DFT results

DFT (PBEsol) predicts that TiPtPd2 (space group Cmcm, No. 63) has a volume per atom of 14.6 Å^3/atom.
MACE-MPA-0 (machine-learned potential) predicts that Ba2Mg3CdSb4 (space group C222, No. 21) has a G_Hill of 10.94 GPa, a Hill-averaged Young's modulus of 29.02 GPa, a frequency of the highest optical mode at Γ in the computed cell of 258.8 cm-1, an enthalpy of mixing ΔH_mix from the I4/mmm end members BaMg2Sb2 and BaCd2Sb2 of -4.649 meV/atom, a Voigt-Reuss-Hill Poisson ratio ν_VRH of 0.326 and a longitudinal sound velocity v_l (polycrystalline) of 2.921 km s⁻¹.
HSE06+D3 predicts that hexabromodisilane (space group R-3, No. 148) (under 3 GPa) has a lowest optical-branch frequency at the BZ center (negative for an imaginary mode) of 36.85 cm-1.
DFT (r2SCAN) predicts that Sr2AgAl (space group Fm-3m) (on the lattice of Sr2AgZn) has an electron-phonon coupling constant λ of 0.454 and an electron MFP at room temperature of 4.545 nm.
DFT (PBEsol) predicts that Y2SiGeO7 (space group P21/m, No. 11) has an effective mass of electrons of 0.51 mₑ.
hybrid DFT (HSE06) gives InGaAlP3 (space group P3m1, No. 156) a computed smallest valence-to-conduction band gap at the same k-point of 2.010 eV.
hybrid DFT (HSE06) gives Ba3LaO4 (space group I4/mmm, No. 139) an electronic density of states near the Fermi level (within about 0.2 eV) of 0.197 states/eV per atom.
hybrid DFT (HSE06) predicts that ScInAl2N4 (space group P2/m, No. 10) (biaxially strained by +1% in the (001) plane) has a computed smallest valence-to-conduction band gap at the same k-point of 3.145 eV.
DFT (PBEsol) predicts that Pd2MgCu3 (space group P4/mmm, No. 123) has a computed energy band gap of 0.00 eV.
rVV10 predicts that CdSnS2 (space group P4/mmm, No. 123) has a theoretical density of 5.278 g/cm³, an average distance from each atom to its closest neighbor of 2.852 Å, a unit-cell parameter a of 4.035 Å, a c-axis lattice parameter of 5.704 Å and a mean distance between the cadmium site and the 3 closest atoms of 2.853 Å.
hybrid DFT (HSE06) predicts that ScZr4Tl (space group Cmmm) has a K_0 of 83 GPa.
hybrid DFT (HSE06) predicts that Ta2Nb2GeSi (space group P4mm, No. 99) has a volume per atom of 16.6 Å^3/atom.
mBEEF gives Ir2ZnGa (space group P4/mmm) a volume per atom of 13.3 Å^3/atom.
DFT (r2SCAN) gives magnesium pyrovanadate (space group C2/m, No. 12) ((100) in-plane biaxial strain of -1.5%, no out-of-plane cell relaxation) an elastic strain energy of 4.702 meV/atom and an average in-plane normal stress (+ tensile, − compressive) of -4.287 GPa.
DFT (r2SCAN) gives SrCaAu2Zn2 (space group P-3m1, No. 164) a formation energy per atom of -0.63 eV/atom.
PET-OMat-S+D3(BJ) (machine-learned potential) gives Sn3Si2Ge (space group Imm2) (-1% biaxial strain in the (001) plane) a lowest optical-branch frequency at the BZ center (negative for an imaginary mode) of 56.55 cm-1.